Computed values

clean W(110) surface, reaction Mo(PhEt)2 → C16H19Mo* + H* (by C-H scission; Mo(PhEt)2 = bis(ethylbenzene)molybdenum) at a full inhibitor layer of aniline (bound by aniline → C6H6N* + ½ H2; 2.0 per nm²), less one molecule per cell,, 1.48 nm² surface unit cell
functional: r²SCAN+rVV10
Bader charge on the reacting W atom in the transition state: 0.30 e
Bader charge on the reacting C atom in the transition state: -0.39 e
Bader charge on the reacting H atom in the transition state: -0.16 e